Task: estimate the HSE06 hybrid DFT result for Al4AuPd (space group P4/mmm).
Answer: theoretical band-gap energy 0.0 eV

Q: What does evGW0@PBEsol give for BiSb3O2S4 (space group Cm)?
A: The theoretical band-gap energy is 1.3 eV.

Q: What does HSE06 hybrid DFT give for the (100) surface of HfNiGe2 (space group P4/nmm) (5.7 Å film)?
A: The theoretical band-gap energy is 0.0 eV.

Q: What does rVV10 give for the (110) surface of RhAuCu2 (space group P4/mmm) (7.8 Å film)?
A: The theoretical band-gap energy is 0.0 eV.